bixbyite In2O3, complex formed by a N dopant on an O site and a Zn dopant on an In site, charge +2, spin 1, on the In site with 6 O at a mean 2.19 Å, about C1 symmetry, nucleus: In with 5 O at 2.09 to 2.19 Å, 3.4 Å from the atom with the most spin by HSE06 => C_Q(¹¹⁵In) 304 MHz, η 0.09, spin-up minus spin-down electron count in the atom's Voronoi cell 0.007 electrons, p-projected spin magnetization within the atom's PAW sphere 0.003 electrons, N_d↑ − N_d↓ in the atom's PAW sphere 0.003 electrons